| Crystal | Space group | Case | Method | Remark | Result | lab value |
|---|---|---|---|---|---|---|
| Al₃Mg₂La | P6/mmm | zinc-for-magnesium substitution, sublattice concentration 1/12 | PET-OMat-S (machine-learned potential) | - | substitutional energy -0.3 eV | - |
| AlNi₂Ti₂Sb | R3m | zirconium-for-titanium substitution (site 1 of 2), sublattice concentration 1/8 | GGA-PBEsol | - | unit-cell parameter a 4.085 Å; c-axis length 20.19 Å; average bond length at the dopant site (10 nearest neighbors) 2.774 Å; change in cell volume per atom 1.576 % | - |
| ordered Cs₁.₅K₀.₅LiLaCl₆ | P-4m2 | - | GGA-PBE | - | formation energy from the elements -2.2 eV/atom | - |
| MoVN₂ | P6₃/mmc | - | MACE-MPA-0 (machine-learned potential) | - | V/N 10 Å³/atom | - |
| ordered W₀.₅Mo₀.₅SeTe | P-6m2 | tantalum-for-molybdenum substitution, sublattice concentration 1/4 | GGA-PBE | doubtful: it includes the strain energy of another functional's geometry | substitutional energy 0.1 eV | - |
| (10-10)-oriented Ta₂N surface | P-3m1 | 10.8 Å thin film | DFT-LDA | doubtful: it includes the strain energy of another functional's geometry | specific surface energy 3.6 J/m² | - |
| In | P63/mmc | (10-10) surface, 5.8 Å film | revPBE+D3(BJ) | - | specific surface energy 0.6 J/m² | In (I4/mmm): mean surface energy = 0.63 J/m² (generally measured just below the melting point) |
| MnBi | P63/mmc | (10-10) surface, 3.7 Å film | GGA-PBEsol | - | work function φ 4.2 eV | - |
| (10-10)-oriented AgLiF₂ surface | R-3m | 3.4 Å thin film | revPBE+D3(BJ) | - | work function φ 4.7 eV | - |
| ordered WS₁.₅Se₀.₅ | Pmn2₁ | - | PBE+rVV10L | - | calculated minimum direct band gap 1.312 eV | - |
| (110)-oriented LiSi₂N₃ surface | Cmc2₁ | 9.1 Å thin film | HSE06@PBE | - | calculated minimum direct band gap 5.239 eV | - |
| (11-20)-oriented Bi-I surface | - | 11.5 Å thin film | PBEsol+D3(BJ) | doubtful | work function φ 4.3 eV | Bi (R-3m): work function = 4.4 eV (average of many determinations) |
| BiSbSeTe2 | - | neutral Se vacancy (next to 1 Bi and 2 Sb) in a sheet, 20-atom cell | SCAN | doubtful | electron affinity 4.8 eV | - |
| Nb₂SC | Imm2 | - | PET-MAD-S 1.6 (machine-learned potential) | - | formation energy from the elements -0.8 eV/atom | - |
| β-Si3N4 | P63/m | (0001) surface, 5.8 Å film | RPBE | - | ionization potential (IP) 6.1 eV | - |
| TaNbW12 | Cmmm | - | PET-MAD-S 1.6 (machine-learned potential) | - | V/N 16 Å³/atom | - |
| VNbO4 | P21/c | neutral Nb vacancy, 36-atom cell | GGA-PBEsol | - | electronic DOS in a window of about ±0.4 eV centered on the Fermi energy 0.364 states/eV per atom; spin polarization near the Fermi level 79.95 %; total magnetization of the cell 7 Bohr magnetons; largest on-site spin moment 1.173 Bohr magnetons | - |
| Pt₂SnSe₆ | P-3m1 | neutral vacancy on the selenium sublattice (site 1 of 3), 36-atom supercell | r2SCAN+D3(BJ) | - | average outward displacement of the defect's nearest neighbors 0.053 Å; largest displacement of a host atom 0.086 Å | - |
| AgTi₂ | I4/mmm | neutral vacancy on the titanium sublattice, 27-atom supercell, Ag-rich conditions | GGA-PBE | - | E_form 2.3 eV | - |
| InAl₅N₆ | P2/m | - | HSE | - | calculated widest gap in the density of states around E_F 4.778 eV; calculated ε(lowest unoccupied) − ε(highest occupied) 4.778 eV | - |
| alpha-Ga₂O₃ | R-3c | cadmium-for-gallium substitution, x_Cd = 12.5% | GGA-PBEsol | - | unit-cell parameter a 5.077 Å; c-axis length 13.66 Å; average bond length at the dopant site (6 nearest neighbors) 2.224 Å; change in cell volume per atom 4.414 % | - |
| Sc₅YN₆ | P2/m | neutral vacancy on the scandium sublattice (site 1 of 3), 24-atom supercell | GGA-PBEsol | doubtful: the moment doesn't fit the electron count, so bands are partly filled on this k-mesh | total magnetization of the cell 0.527 Bohr magnetons; largest on-site spin moment 0.061 Bohr magnetons | - |
| In₅Sb₄Bi | Imm2 | - | MACE-MPA-0 (machine-learned potential) | - | V/N 37 Å³/atom | - |
| AlB2-type TiB₂ | - | vanadium-for-titanium substitution, sublattice concentration 1/8 | r²SCAN | - | unit-cell parameter a 3.019 Å; c-axis length 3.196 Å; average bond length at the dopant site (12 nearest neighbors) 2.354 Å; change in cell volume per atom -1.191 % | - |
| cubic Ag2O | Pn-3m | (111) surface, 8.1 Å film | PBE+D3(BJ) | - | ionization potential (IP) 5.1 eV | - |
| ordered W₀.₅Mo₀.₅Te₂ | P-6m2 | neutral tellurium-on-molybdenum antisite defect, 24-atom supercell | rVV10 | - | average outward displacement of the defect's nearest neighbors 0.300 Å; largest displacement of a host atom 0.685 Å | - |
| Hf₂TiC₂N | I4mm | neutral vacancy on the nitrogen sublattice, relative to the pure elements, supercell of 30 atoms | RPBE | doubtful: it includes the strain energy of another functional's geometry | E_form 3.3 eV | - |
| (001)-oriented Mo₂Nb₂Ta₂C₃ surface | C2/m | 20.9 Å thin film | GGA-PBEsol | - | mean distance to the closest neighbouring atom 2.134 Å; vertical distance between the film's topmost and bottommost nuclei 18.82 Å; separation of the closest pair of atoms 2.115 Å | - |
| Zn₂CdS₂Se | I-4m2 | neutral vacancy on the cadmium sublattice, relative to the pure elements, supercell of 30 atoms | DFT-LDA | doubtful: it includes the strain energy of another functional's geometry | E_form 4.0 eV | - |
| MoNbS₄ | Cm | free-standing 2D crystal, 2-layer slab | PBE+D3(BJ) | - | work function φ 6.0 eV | - |
| In₃P₂Sb | P3m1 | - | HSE | - | calculated ε(lowest unoccupied) − ε(highest occupied) 0.152 eV | - |
| (010)-oriented m-ZrO₂ surface | - | 10.4 Å thin film | DFT-LDA | - | specific surface energy 2.8 J/m² | ZrO2 (monoclinic, P21/c): mean surface energy = 3.4 J/m² (surface enthalpy, anhydrous surface, averaged over facets, calorimetry on nanoparticles) |